Calculated properties

a-InGaZnO4 cooled at a rate of 3 × 10¹² K/s, Zn atom (bonded to 4 O and 1 H; to 4 O without the defect; 1.78 Å from the defect) at interstitial H (charge -1; as H on metal; nearest metals Ga at 1.7 Å, Zn at 1.8 Å, Ga at 2.5 Å, In at 2.9 Å and In at 3.2 Å) / r²SCAN (remark: such values missed their lab check; a learned potential made the glass; usually not the lowest form at this charge) / C_Q(⁶⁷Zn): 22.8 MHz / electric-field-gradient (EFG) asymmetry η: 0.29